DFT results

With r2SCAN, we obtain for a H interstitial defect in N7 Ti6 in Cm, #8 a H binding energy (one added atom) of 1.25 eV, an excess volume of the cell with one added H atom over the pristine cell of -0.4 Å^3 and a M_tot(host cell + one H atom) − M_tot(host cell) of 0.00 μB.
With r2SCAN, we obtain for a H interstitial defect in rhenium triboride (ReB3) in P-6m2, #187 a H binding energy (one added atom) of -1.70 eV, an excess volume of the cell with one added H atom over the pristine cell of 3.0 Å^3 and a M_tot(host cell + one H atom) − M_tot(host cell) of 0.00 μB.
With r2SCAN, we obtain for a H interstitial defect in MnP-type nickel monosilicide a H binding energy (one added atom) of -1.03 eV and an excess volume of the cell with one added H atom over the pristine cell of 3.3 Å^3.
Calculations on interstitial H in Ga2AlP3 in P3m1 with r2SCAN yield a H binding energy (one added atom) of -2.05 eV, an excess volume of the cell with one added H atom over the pristine cell of 11.1 Å^3 and a M_tot(host cell + one H atom) − M_tot(host cell) of 1 μB.
With r2SCAN, we obtain for interstitial H in Zr3Pd4P3 in Pnma a H binding energy (one added atom) of -0.28 eV, an excess volume of the cell with one added H atom over the pristine cell of 3.9 Å^3 and a M_tot(host cell + one H atom) − M_tot(host cell) of 0.00 μB.
With r2SCAN, we obtain for a H interstitial defect in Co1 Ga3 Ni8 in C2/m, #12 a H binding energy (one added atom) of 0.36 eV, an excess volume of the cell with one added H atom over the pristine cell of 1.9 Å^3, a M_tot(host cell + one H atom) − M_tot(host cell) of -0.82 μB and a net magnetic moment reduction caused by one added H atom of 0.82 μB.
With r2SCAN, we obtain for a H interstitial defect in Co3 Ni1 in P63/mmc, #194 a H binding energy (one added atom) of -0.16 eV, an excess volume of the cell with one added H atom over the pristine cell of 2.4 Å^3, a M_tot(host cell + one H atom) − M_tot(host cell) of 0.28 μB and a net magnetic moment reduction caused by one added H atom of -0.28 μB.
Calculations on interstitial H in MnSc3Zr4N8 in C222 with r2SCAN yield a H binding energy (one added atom) of -1.50 eV, an excess volume of the cell with one added H atom over the pristine cell of 3.4 Å^3 and a M_tot(host cell + one H atom) − M_tot(host cell) of 0.12 μB.